Computed values

compound	space group	system	functional	remark	result	experimental value
W2MoO9	P-3m1	(0001) in-plane biaxial strain of +3.6%	HSE06@PBE	-	theoretical band gap 1.8 eV	-
MoW3S2Se6	-	2D slab	HSE06@PBE	doubtful	ionization energy 5.3 eV	-
Ga2SeS	P3m1	-	MACE-MPA-0+D3(BJ) (machine-learned potential)	-	elastic constant C44 11.48 GPa	-
body-centered cubic niobium metal	-	pressure: 2 GPa	PBE	-	bulk modulus 181 GPa	Nb (bcc, Im-3m) at ambient pressure: bulk modulus 170.3 GPa (polycrystal, 298 K)
Sr2HfZrO6	I4/m	(110) in-plane biaxial strain of -3%	PBE	-	volume 13 Å³/atom	-
Ga4Cl7	R-3m	-	HSE06@PBE	-	theoretical smallest direct gap 4.076 eV	-
WReS4	Pm	-	PBE+D3(BJ)	-	density 7.774 g/cm³; mean distance to the nearest neighbour 2.399 Å; lattice constant a 5.640 Å; lattice constant b 3.170 Å; lattice constant c 11.98 Å; β of the conventional cell 96.54 °	-
PbHfCO	P3m1	at 1.5 GPa	mBJ	doubtful: the gap is so narrow that the bands may be crossed or inverted	theoretical band gap 0.1 eV	-
Sn3SiGe2	Imm2	-	PBEsol	doubtful	density of states within about 0.2 eV of the Fermi level 0.088 states/eV per atom	-
Sn3CuO4	P4mm	-	PBE+D3(BJ)	-	density 5.917 g/cm³; mean distance to the nearest neighbour 2.065 Å; lattice constant a 5.411 Å; lattice constant c 4.636 Å; mean distance from the Cu site to its 4 nearest neighbours 1.961 Å	-
barium monoferrite (BaFe2S4)	I4/m	-	LDA	-	largest spin moment on one atom 2.540 μB	-
SnSi5Ge6	P-4m2	-	PET-OMAD-S (machine-learned potential)	without LO-TO splitting	highest zone-center phonon frequency 393 cm-1	-